Calculated properties

- Au3Sn2Cu2Al2 in P3m1, trigonal: PBEsol density of states within about 0.2 eV of the Fermi energy 0.318 states/eV per atom
- AgFeF3 in Pnma: PBE+U E_form -2.03 eV per atom
- InAlAsSb in Pmm2, on the lattice of InGaAsSb: PBE bulk elastic modulus 47 GPa
- PbTi2SnS6 in P4/mmm, tetragonal: PBE density of states within about 0.2 eV of the Fermi energy 0.291 states/eV per atom
- WS2, sheet, +4.5% uniaxial strain along a shortest lattice vector, other dimensions held: Stillinger-Weber (force field) lowest q = 0 optical phonon frequency ν_opt (minus sign if imaginary) 273.5 1/cm
- WMoSTe3 in P3m1, -1.2% uniaxial strain along [1-100]: B3PW91 (remark: doubtful: the step to a band edge, which was taken from another method's bands, may not hold here) theoretical bandgap 1.07 eV
- La3FeAl2O9 in P4/mmm, tetragonal, at a pressure of 12 GPa: PBEsol (remark: doubtful: the k-mesh, or the interpolation on it, may be too coarse) magnetic moment per atom 0.15 μ_B/atom
- MgCdNF in P3m1, +3% biaxial strain in the (0001) plane: PBEsol lattice parameter along the a axis 3.615 angstrom, c-axis length 5.531 angstrom, ρ 4.503 g/cm3, mean nearest-neighbour (NN) spacing 2.043 angstrom, minimum distance from F to its nearest neighbors 2.013 angstrom, longest F bond length in the first coordination shell 2.013 angstrom
- Ag2In3 in C2/m: SevenNet-0 (machine-learned potential) (remark: without LO-TO splitting) maximum zone-center phonon frequency (no LO-TO splitting) 127 1/cm
- Tl3AsS3 in R3m, rhombohedral, at a pressure of 0.5 GPa: GW (G0W0 from PBEsol) theoretical bandgap 1.16 eV
- CdCo2O3 in C2/m, monoclinic, (001)-plane biaxial strain: -1%: PET-OMat-S (machine-learned potential) (remark: doubtful) E_strain 1.705 meV per atom, mean in-plane normal stress in the tension-positive convention -2.395 GPa
- BaSrHfTiO6 in P4/nmm, tetragonal, (001) plane strained biaxially by -2.25%, remaining dimensions unchanged: r2SCAN (remark: doubtful) m_h* (harmonic average over directions) 1.335 mₑ
- WMoSeTe3 in P3m1, trigonal: LDA theoretical direct band gap 0.710 eV
- γ-Ag3SI: vdW-DF2 relative energy vs. the R32 polymorph -12.58 meV per atom
- Au2TiMoO6 in P4/mmm, tetragonal, using the Ag2TiMoO6 cell parameters: r2SCAN (remark: doubtful) density of states within about 0.2 eV of the Fermi energy 0.197 states/eV per atom
- LiBiCl4, two-dimensional structure: HSE06 theoretical bandgap 3.86 eV
- InGa2AlO6 in R3, rhombohedral, uniaxial strain ε = -1.5% along [0001]: PBEsol average lateral strain 0.333 %
- Fe3Pt2 in P4/mmm, tetragonal, ferromagnetic (110) planes stacked antiferromagnetically: PBEsol ρ 14.50 g/cm3, mean nearest-neighbour (NN) spacing 2.559 angstrom
- Pd3Au5 in I4/mmm, tetragonal: EAM (force field) bulk elastic modulus 176 GPa
- Pb2ZrTiO6 in Pmm2: r2SCAN (remark: doubtful: it includes the strain energy of another functional's geometry) E_form -2.66 eV per atom
- Ti2O3 in R-3c, rhombohedral, using the In2O3 cell parameters: PBEsol (remark: doubtful) density of states within about 0.2 eV of the Fermi energy 0.174 states/eV per atom
- RbAu3Se2 in P-3m1, +3.6% biaxial strain in the (0001) plane: LDA+SOC m_h* (harmonic average over directions) 0.453 mₑ
- NbVO5 in Cm, monoclinic, at a pressure of 4 GPa: PBE electron effective mass 1.36 mₑ
- Ba2SnTiO6 in Pmm2, orthorhombic: PBE atomic volume 14.1 Å³/atom
- WN in P6_3mc, hexagonal, (0001) plane strained biaxially by +3%, remaining dimensions unchanged: PBEsol theoretical bandgap 0.00 eV
- Mn2AuAl in Pmmm: r2SCAN density of states within about 0.2 eV of the Fermi energy 0.603 states/eV per atom, Fermi velocity averaged over the Fermi surface 3.853 10⁵ m/s, DOS spin polarization near E_F -45.80 %, highest spin magnetic moment among all atomic sites 3.557 Bohr magnetons
- Zr3Ta3Mo2Si4 in Amm2: r2SCAN lattice parameter along the a axis 5.126 angstrom, unit-cell parameter b 8.746 angstrom, c-axis length 8.937 angstrom, ρ 9.291 g/cm3, mean nearest-neighbour (NN) spacing 2.628 angstrom, minimum distance from Ta to its nearest neighbors 2.619 angstrom
- GeSb2S2Te2, two-dimensional structure, -0.8% equibiaxial in-plane strain: HSE06@PBE (remark: doubtful) electron affinity 5.22 eV
- nickeline (NiAs) in P6_3/mmc, hexagonal, (0001) plane strained biaxially by -2.4%, remaining dimensions unchanged: PBE density of states within about 0.2 eV of the Fermi energy 0.524 states/eV per atom, E_strain 17.17 meV per atom, mean in-plane normal stress in the tension-positive convention -8.419 GPa
- Sr5Re5Si6 in Cm, monoclinic: PBEsol ρ 6.742 g/cm3, mean nearest-neighbour (NN) spacing 2.593 angstrom, lattice parameter along the a axis 11.04 angstrom, unit-cell parameter b 12.49 angstrom, c-axis length 7.201 angstrom, cell angle beta (conventional cell) 130.3 °
- stannite Cu2ZnGeSe4 in I-42m, tetragonal, at a pressure of 6 GPa: LDA theoretical bandgap 0.00 eV; vs experiment: Cu2ZnGeSe4 (phase not stated) at ambient pressure: band gap = 1.6 eV (direct)
- GaAlNP in P3m1, trigonal: PBEsol lattice parameter along the a axis 3.500 angstrom, c-axis length 5.817 angstrom, ρ 3.812 g/cm3, mean nearest-neighbour (NN) spacing 2.035 angstrom, minimum distance from Ga to its nearest neighbors 2.099 angstrom, longest Ga bond length in the first coordination shell 2.337 angstrom